DFT results

At the SevenNet-0 (machine-learned potential) level, Pb5HgS4Se2 in P-6m2 (remark: without LO-TO splitting) shows a highest zone-center phonon frequency of 243 cm⁻¹.
At the PBEsol level, SrCo2NiF8 in P2/m (remark: not the ground state; without LO-TO splitting) shows a highest zone-center phonon frequency of 484 cm⁻¹.
At the PET-MAD-S 1.6+D3(BJ) (machine-learned potential) level, C6H8N2 in No. 14 (remark: without LO-TO splitting) shows a highest zone-center phonon frequency of 3139 cm⁻¹.
According to rVV10, C5H12N2S in No. 14 (under an applied pressure of 0.5 GPa) (remark: without LO-TO splitting) has a highest zone-center phonon frequency of 3238 cm⁻¹.
At the PET-OMat-S (machine-learned potential) level, Co2Cu4Al in R3m (remark: without LO-TO splitting) shows a highest zone-center phonon frequency of 322 cm⁻¹.
At the r2SCAN level, Al4As3Ga2Sb3 in No. 156 (remark: without LO-TO splitting) shows a highest zone-center phonon frequency of 360 cm⁻¹.
At the Stillinger-Weber (force field) level, CdHgZnSe3 in P3m1 (remark: without LO-TO splitting) shows a highest zone-center phonon frequency of 313 cm⁻¹.
At the MACE-MPA-0 (machine-learned potential) level, Au6InO8 in No. 225 (remark: without LO-TO splitting) shows a highest zone-center phonon frequency of 482 cm⁻¹.
At the optB88-vdW level, CdKRbTe in No. 216 (remark: without LO-TO splitting) shows a highest zone-center phonon frequency of 110 cm⁻¹.
According to SevenNet-0 (machine-learned potential), AlO8Ta2Y in No. 3 (remark: without LO-TO splitting) has a highest zone-center phonon frequency of 796 cm⁻¹.
According to r2SCAN, Al2Ti2W in No. 127 (remark: without LO-TO splitting) has a highest zone-center phonon frequency of 496 cm⁻¹.
According to rVV10, C6H2B2Cl2O4 in No. 2 (remark: without LO-TO splitting) has a highest zone-center phonon frequency of 3165 cm⁻¹.